* ZnF2(110) slab, ligand transfer F* + HCOOH → HCOO* + HF, which hands HCOO to a top Zn atom (originally bonded to 5 F), cell area 1.65 nm²: transition-state theory on RPBE//r2SCAN+rVV10 (remark: r2SCAN+rVV10 missed its lab check on barriers) log10 of the rate constant of crossing the barrier in s⁻¹ (from the adsorbed state, 150 °C) -0.9, log10 of the rate constant of crossing the barrier in s⁻¹ (from the adsorbed state, 250 °C) 1.6, log10 of the rate constant of crossing the barrier in s⁻¹ (from the adsorbed state, 350 °C) 3.2
* a-HfO2 on a-SiO2, O atom (bonded to 1 Si at 1.62 Å and 1 Hf at 1.98 Å with an angle of 130°; 2.4 Å from the defect's centre; 1.5 Å into the amorphous SiO2 from the interface) at interstitial H (charge -1; 1.5 Å into the amorphous SiO2 from the interface) in a stack: hybrid DFT (HSE06) (remark: one small model of the interface) intrinsic-atomic-orbital (IAO) charge of O (ground state) -0.86 e